Calculated properties

* FeCo3Pt4 (space group I4/mmm): GGA-PBEsol a-axis length 5.332 Å, cell parameter along the c axis 7.367 Å
* V-Pd compound VPd8 (space group I4/mmm, No. 139): r²SCAN a-axis length 8.247 Å, cell parameter along the c axis 3.864 Å
* ZrNbSe2Te2 (space group P2/m): r2SCAN+D3(BJ) a-axis length 6.445 Å, b 3.696 Å, cell parameter along the c axis 6.598 Å
* In5Ga3P8 (space group R3m), Al substituting for Ga (site 1 of 3), 16.7% Al: HSE a-axis length 4.060 Å, cell parameter along the c axis 79.70 Å, mean distance between the dopant and its 4 nearest neighbours 2.425 Å, change in average atomic volume 0.042 %
* CuAl2-type NiTa2, Ge substituting for Ni (GeNi), 1 in 8: r²SCAN a-axis length 6.206 Å, cell parameter along the c axis 4.865 Å, mean distance between the dopant and its 10 nearest neighbours 2.639 Å, change in average atomic volume 1.012 %
* BaZrO3 (space group I4/mcm), Ta substituting for Zr, 1 in 8: r²SCAN a-axis length 5.925 Å, cell parameter along the c axis 8.391 Å, mean distance between the dopant and its 6 nearest neighbours 2.021 Å, change in average atomic volume -0.927 %
* La-Pd-Cu-Al compound La3Pd2CuAl3 (space group P-62m, No. 189): r²SCAN a-axis length 7.362 Å, cell parameter along the c axis 4.187 Å, density 6.541 g/cm³, avg. NN distance rNN 2.850 Å, shortest interatomic distance 2.650 Å
* calcium chromium fluoride (CaCrF5) (space group C2/m, No. 12), Ni substituting for Cr (NiCr) (site 1 of 2), 1 in 4: r²SCAN a-axis length 7.539 Å, b 8.146 Å, cell parameter along the c axis 7.546 Å, mean distance between the dopant and its 6 nearest neighbours 1.938 Å, change in average atomic volume -0.468 %